- T-phase (P4mm) PbTiO3 (001) layer between two grounded Pt (001) contacts, film: 17 cation layers, termination: TiO2, biaxial strain: -1%, electrodes: Pt (fcc) strained to the film, model: abrupt single-domain: r2SCAN+rVV10 (remark: this method missed its lab check; includes any change in the interface's bonding) change in the interfacial barrier EC − EF on ferroelectric switching (P away from minus toward the electrode) 0.05 eV, Φn(P away from electrode) − Φn(P toward electrode), scaled to a thick film 0.05 eV, eff. screening length 0.002 Å
- TiN (titanium(III) nitride) (space group #225), iodine trapped by the titanium vacancy, I coordination: 6 N + 4 Ti: r²SCAN shortest I-N interatomic distance 2.27 Å, shortest I-Ti interatomic distance 2.61 Å, distance from I to the nearest ideal Ti lattice site (vacant) 0.42 Å
- electron-induced cleavage of a free AuCl(NH3) molecule into neutral AuCl, the NH3⁺ fragment ion and 2 outgoing electrons: r2SCAN-D4//ωB97X-D3(BJ) (remark: not checked against measurements) thermodynamic threshold energy at 0 K 12.02 eV
- InSb (indium monoantimonide) (space group #216), slip by 1/2[1-10] on the (111) plane, on the shuffle plane, slip plane stretched equibiaxially by 2%: PBEsol on r2SCAN geometries (remark: not checked against measurements) unstable SFE with out-of-plane relaxation only 651 mJ/m²
- amorphous In-Ga-Zn oxide (In:Ga:Zn = 4:1:1), O atom (neighbours In at 2.03 Å (which has 4 O), In at 2.14 Å (4 O), In at 2.17 Å (6 O); 2.0 Å from the defect) at an O vacancy (charge +2; the missing O was bonded to 4 In; nearest metals In at 2.2 Å, In at 2.2 Å, In at 2.7 Å, In at 3.4 Å and In at 3.7 Å), 1 eV broadening, energy scale calibrated to ZnO's measured peak: r2SCAN with a full core hole (remark: not checked against measurements; a learned potential made the glass; includes a lasting rearrangement of the glass) absolute height of the 1st of 2 peaks in the oxygen K-edge absorption spectrum 1.16 Mb, X-ray absorption cross-section σ at the 2nd of 2 O K-edge peaks 0.61 Mb
- metathesis reaction ZrF4 + SiH2Cl2 → ZrClF3 + SiH2ClF in the gas phase: PBE0-D3(BJ)//ωB97X-D3(BJ) (remark: not checked against measurements) ΔHr(T = 298 K) -18.6 kJ/mol
- a-SiO2 with a surface OH coverage of 4.1 per nm², reaction O-H* + Ru(EtCp)2 → O-Ru(EtCp)* + EtCpH (Ru(EtCp)2 = bis(ethylcyclopentadienyl)ruthenium) at a full inhibitor layer of 1,2,4-triazole (bound by triazole + OH* → C2H2N3* + H2O; 3.4 per nm²), 1.45 nm² periodic slab, gas held at 10 Pa: transition-state theory on optB88-vdW//r2SCAN+rVV10 (remark: not checked against measurements; from a constrained structure, not a true saddle; one patch of a glass that a learned potential made; the final products' energy is unknown; the slab has a lower form; with estimated vibrations) log10(r_net / s⁻¹) per site at 150 °C, competing reactions neglected -62.6, log10(r_net / s⁻¹) per site at 250 °C, competing reactions neglected -51.3, log10(r_net / s⁻¹) per site at 350 °C, competing reactions neglected -43.5
- monoclinic zirconium(IV) oxide, complex formed by a substitutional Cl impurity at the O site and an interstitial F atom (Cl_O–F_i), charge 0, on the O site with 3 Zr at 2.05 to 2.16 Å, atom: Cl with 4 Zr at 2.48 to 2.90 Å, 1 F at 2.54 Å and 9 O at 2.55 to 3.02 Å, part of the defect: HSE06 ΔSCF on r2SCAN geometries (remark: such values missed their lab check, which had only other elements) Cl 2p XPS chemical shift vs. Cl on the O site (q = +1) -0.52 eV
- hydrogen-passivated Si(111) surface with one H per outermost Si atom, O atom (in H2O4Ru; bonded to H and Ru, and to Si of the surface; one of 2 alike) of reacted RuO4 (split into Ru (on Si), 2 × OH (with H from the slab, on Si) and 2 × O (on Si)), surface coverage 0.87 nm⁻²: PBEsol ΔSCF on r2SCAN+rVV10 geometries (remark: not checked against measurements; other products may be lower) ΔBE(O 1s) vs. O bonded to Ru in RuO4(g) -1.86 eV
- NiB (space group Cmcm): RPBE//rev-vdW-DF2 (remark: not checked against measurements) harmonic-level free energy change on formation from the elements at 200 °C -0.246 eV/atom, harmonic-level free energy change on formation from the elements at 300 °C -0.249 eV/atom, harmonic-level free energy change on formation from the elements at 400 °C -0.251 eV/atom
- reaction Mo(Cp)* + O* → Mo* + cyclo[CH(O)CHCHCHCH]* on Mo(110): harmonic transition-state theory on optB88-vdW//rev-vdW-DF2 (remark: the same calculation in rev-vdW-DF2 missed its lab check on barriers; the saddle has no imaginary mode on a rigid slab; the saddle is only one stage's, and another may be higher; a lower path, on which other bonds change too, may exist; the barrier may be far too high, as the path may not begin at the reactant's lowest pose; DFT didn't follow the whole path) base-10 logarithm of the per-site forward rate constant in s⁻¹ at 200 °C and unit coverages -12.1, base-10 logarithm of the per-site forward rate constant in s⁻¹ at 300 °C and unit coverages -7.9, base-10 logarithm of the per-site forward rate constant in s⁻¹ at 400 °C and unit coverages -5.0, log10 of the reverse rate constant in s⁻¹ at 300 °C, per site at unit coverages 6.8
- Sc–Ni pair (neutral atoms, isolated), lowest-energy state found, separate α and β spatial orbitals: scalar-relativistic r2SCAN 2M_S at R = 0.2 Å 5, 2M_S at R = 0.25 Å 1, 2M_S at R = 0.3 Å 1, 2M_S at R = 0.35 Å 1, 2M_S at R = 0.4 Å 1, 2M_S at R = 0.45 Å 1
- gas-phase dissociative electron attachment e⁻ + GeCl2(PMe3) → GeCl(PMe3) + Cl⁻: B2GP-PLYP-D3(BJ)//ωB97X-D3(BJ) (remark: not checked against measurements) thermodynamic threshold energy at 0 K 0.45 eV
- 4H-carborundum, complex formed by a substitutional As impurity at the Si site and a C monovacancy (As_Si–V_C), 4H polytype, charge +1, on the C site with 4 Si at 1.88 to 1.90 Å and the Si site with 4 C at 1.89 to 1.90 Å, atom: C with 3 Si at 1.86 to 1.88 Å and 1 As at 1.97 Å, 2.0 Å from the defect: r²SCAN (remark: the vacancy's electrons may be shared out unevenly) ground-state Bader charge of C -2.30 e, shift in the QTAIM atomic charge of C from its value in the defect-free crystal 0.43 e
- Si dangling bond (backed by two Si and one O) with added H near the interface of HfO2/nitrided SiO2 on Si(001), distance from interface 4 0.4 Å, within Si, underside (001) face adjoining SiO2: r²SCAN (remark: one site in one model; a lower structure may be missing; the same calculation in HSE06 missed its lab check) energy released on trapping interstitial hydrogen from 6.5 Å inside the silicon (positive if bound, Fermi energy at the silicon valence band top) 2.34 eV, E_bind w.r.t. interstitial H lying 6.5 Å into the Si (mid-gap Fermi energy in Si, positive for exothermic binding) 2.72 eV, energy released on capture of an interstitial H atom from 6.5 Å inside the Si (EC − EF = 0 in Si) 2.67 eV
- gas-phase reaction [Pb(NEtMe)2]2 → 2 Pb(NEtMe)2: ωB97M(2)//PBE0-D3(BJ) (remark: not checked against measurements) ΔH_diss(298 K) 140.6 kJ/mol
- TiSi (titanium monosilicide) (space group #62), interstitial O atom (O_i), in equilibrium with H2O and H2 at 1 bar each, compound phases excluded: r²SCAN (remark: not checked against measurements) log10 of the equilibrium concentration of dissolved O in atoms per host atom at 100 °C -15.7, log10 of the equilibrium concentration of dissolved O in atoms per host atom at 400 °C -9.6, log10 of the equilibrium concentration of dissolved O in atoms per host atom at 800 °C -6.7
- bond scission of adsorbed CH2OH that gives HCHO* and H* on platinum (111): RPBE//rev-vdW-DF2 (remark: not checked against measurements) reaction energy for separately adsorbed reactants and products 0.69 eV
- Si2N2O (disilicon dinitride oxide) (space group #36), complex formed by a substitutional Al impurity at the Si site and an interstitial H atom (Al_Si–H_i), charge 0, C1 symmetry, local vibrational mode: the highest of 2, mainly a stretch of N-H: RPBE at r2SCAN's lattice ν_harm 3265 1/cm
- Hf on W's site beside a vacancy of Se in free-standing monolayer 2H-WSe2: r2SCAN+rVV10 (remark: a lower bound, as the guest's own compounds aren't counted; not checked against measurements) neutral-state formation energy at W-rich chemical potentials, with hexagonal close-packed hafnium as the Hf source 0.94 eV, neutral-state formation energy at Se-rich chemical potentials, with hexagonal close-packed hafnium as the Hf source 0.13 eV
- amorphous indium gallium zinc oxide with an atomic ratio of In:Ga:Zn = 3:1:2, In atom (bonded to 5 O and 1 H; to 6 O without the defect; 2.31 Å from the defect) at an O vacancy holding one H (charge +1; as H on metal; the missing O was bonded to 4 In; nearest metals In at 2.1 Å, In at 2.3 Å, In at 2.3 Å, In at 2.5 Å and Ga at 3.5 Å): HSE06 on r2SCAN geometries (remark: such values missed their lab check, which had only other elements; a learned potential made the glass) ¹¹⁵In NMR quadrupolar coupling parameter C_Q -177 MHz
- Ni(dmap)2 adsorbed on Ni(111), dmap: 1-dimethylamino-2-propoxide: rev-vdW-DF2 (remark: this method missed its lab check) adsorption energy E_ads (negative = bound) -2.28 eV, formation energy E_f with respect to solid nickel and gaseous CH4, H2O, NH3 and H2 7.53 eV
- CH3F* dissociation to CH3* + F* on the (110) face of the γ phase of TiAl, Al-terminated: r2SCAN+rVV10//rev-vdW-DF2 (remark: the same calculation in rev-vdW-DF2 missed its lab check; the energy of spin polarization is rev-vdW-DF2's; the program warned about an electronic state; the slab's lower magnetic state isn't used) activation energy from the adsorbed reactant 0.68 eV, ETS − E(gas-phase reactant) 0.35 eV
- Ir (iridium) (space group #225), B_i at the 1/2⟨110⟩ 60° dislocation, slip vector 1/2⟨110⟩ on (111), line sense along ⟨110⟩, one defect per 8.1 Å of dislocation length: RPBE on PBEsol geometries (remark: the same calculation in r2SCAN missed its lab check in other metals) binding energy to the dislocation (positive = attractive) 1.15 eV
- monoclinic hafnium(IV) oxide, interstitial Ir atom (Ir_i), charge +3, atom: Ir with 6 O at 2.03 to 2.17 Å and 2 Hf at 2.60 Å, part of the defect: PBEsol ΔSCF on r2SCAN geometries (remark: such values missed their lab check, which had only other elements; the frozen core may make Ir's shifts too large) Ir 4f XPS chemical shift vs. Ir on the Hf site (q = -1) 2.01 eV
- HfZrO4 (hafnium zirconate) (space group #7), complex formed by a substitutional F impurity at the O site and an interstitial H atom (F_O–H_i), polar orthorhombic phase, Hf and Zr in alternate (001) planes, charge +1, spin 1/2, on the O site with 1 Hf and 2 Zr at a mean 2.11 Å, about C1 symmetry, nucleus: Zr with 6 O at 2.10 to 2.40 Å and 1 F at 2.20 Å, with the most spin: PBEsol on HSE06 geometries (remark: not checked against measurements; this charge is never the stable one) ⁹¹Zr nuclear quadrupole coupling constant (NQCC) 20.6 MHz
- amorphous indium gallium zinc oxide with an atomic ratio of In:Ga:Zn = 1:4:1, O atom (bonded to 4 Ga; 3.23 Å from the defect) at an O vacancy (charge 0; the missing O was bonded to 3 Ga; nearest metals Ga at 1.5 Å, Ga at 1.7 Å, Ga at 2.3 Å, Ga at 3.1 Å and Zn at 3.1 Å): LAK on r2SCAN geometries (remark: such values missed their lab check; a learned potential made the glass) ¹⁷O quadrupolar coupling constant C_Q -3.04 MHz
- corundum (aluminum(III) oxide), complex formed by a substitutional Zr impurity at the Al site and an interstitial H atom (Zr_Al–H_i), charge -1, C3 symmetry, local vibrational mode: the 2nd highest of 2, 2-fold degenerate: r²SCAN ν_harm 1201 1/cm, harmonic mode frequency computed with fewer finite displacements for comparison across exchange-correlation functionals 1209 1/cm, harmonic frequency with the defect's H replaced by D 890 1/cm
- bare Ru(0001) slab, reaction [CH3S]* + Ru(tmm)(CO)3 → [CH3S]Ru(tmm)(CO)2* + CO (Ru(tmm)(CO)3 = tricarbonyl(trimethylenemethane)ruthenium) at a full inhibitor layer of methanethiol (bound by MeSH → CH3S* + ½ H2; 6.3 per nm²), less one molecule per cell,, 1.57 nm² periodic slab, gas held at 10 Pa: transition-state theory on optB88-vdW//r2SCAN+rVV10 (remark: not checked against measurements; a spectator ligand has slipped on or left its metal; from a constrained structure, not a true saddle; with estimated vibrations) decadic logarithm of the rate coefficient in s⁻¹ for reaction out of the adsorbed state at 250 °C 6.9
- Ba-doped tetragonal (P42/nmc) Hf0.5Zr0.5O2 with Ba on 3.12% of cation sites and compensating vacancies on 1.56% of O sites, fully relaxed Zr16Hf15BaO63 supercell, one special quasi-random structure: HSE06 on r2SCAN+rVV10 geometries (remark: not checked against measurements; the tetragonal cell is distorted, and is tetragonal only on average) highest occupied state relative to that of the ferroelectric Pca2_1 phase (anion alignment) -0.07 eV, conduction band minimum relative to that of the polar Pca21 phase (aligned at the anions) 0.13 eV
- oxygen vacancy near the a-SiO2/a-InGaZnO4 interface, 0.8 Å into the amorphous InGaZnO4 from interface 1, total charge +2, reaction: among the atoms of H in the O vacancy + H on a nearby anion, a step that breaks In-O, Zn-O, Zn-O, O-H and Si-H and forms Ga-O, In-O, Zn-O, O-H and Si-H: r²SCAN (remark: one path at one site in one model; a more direct path may be much lower; more than one step, with one saddle converged; the reactants have a lower arrangement; only H's modes are counted; not checked against measurements) ZPE correction to the forward barrier (H) -0.008 eV, change in forward barrier height due to zero-point energy, deuterated -0.006 eV, zero-point shift of the backward barrier, protium -0.015 eV, ΔZPE of the reverse barrier with deuterium -0.010 eV, zero-point energy correction to the reaction energy, with hydrogen 0.006 eV, change in reaction energy due to zero-point energy, deuterated 0.005 eV
- TiAlN2 (space group I41/amd), Si migration by the vacancy mechanism, an ordered alloy, on N's site, paired with a vacancy of N: HSE06 on r2SCAN geometries (remark: not checked against measurements; a hybrid on so coarse a k-mesh is unreliable in a metal; activation energies built on it missed their lab check) migration barrier in all three dimensions 3.52 eV